Q: What does GGA-PBEsol give for Ti$_2$NbMoSi$_4$ [Pmm2, orthorhombic] (remark: doubtful: it includes the strain energy of another functional's geometry)?
A: The enthalpy of formation is -0.47 eV atom⁻¹.

Q: What does PET-OMat-S (machine-learned potential) give for Li$_2$NbTaO$_6$ [R$\bar{3}$, rhombohedral]?
A: The cell volume per atom is 11.0 Å³ per atom.